r2SCAN+rVV10 gives the band of the Si-O stretch of OH bonded to Si (mixed with the bend of OH bonded to Si; motion of the slab's own bonds; one mode per cell) at the reacting site after the step O-H* + Hf(NMe2)4 → O-Hf(NMe2)3* + HNMe2 on Si0.5Ge0.5(100) in which the dimer Si carries OH and the dimer Ge carries H, alternating sides along the row (cell area 1.2 nm²) (remark: one random arrangement of the alloy; the product may have lower forms) a band position (harmonic approximation) of 802 1/cm.
RPBE at r2SCAN's lattice predicts that a pair made of P substituting for N and Fe substituting for Ga (P(N)–Fe(Ga)) in wurtzite gallium nitride (P63mc, no. 186) (charge -1, Cs symmetry, local vibrational mode: the 3rd highest of 3, in a phonon gap) (remark: its lab check passed, but had no case like this) has a harmonic wavenumber ν̃ of 451 1/cm.
rev-vdW-DF2 predicts that the band of the O-H stretch of weakly hydrogen-bonded OH bonded to Si (one mode per cell) at the reacting site before the step O-HfBr3* + H2S → O-HfBr2(SH)* + HBr (earlier: HfBr4 binds at O-H and loses Br as HBr) on α-cristobalite SiO2(101) with a single-silanol density of 4.9 nm⁻² (cell area 1.6 nm²) (remark: such values missed their lab check in r2SCAN+rVV10) has a band position (harmonic approximation) of 3478 1/cm.
RPBE at r2SCAN's lattice predicts that a pair made of an interstitial H atom and Ta substituting for Hf (H(i)–Ta(Hf)) in HZO (Pc, no. 7) (polar orthorhombic phase, Hf and Zr in alternate (001) planes, charge -1, C1 symmetry, local vibrational mode: the highest of 3, mainly a stretch of Ta-H) has a harmonic wavenumber ν̃ of 1620 1/cm.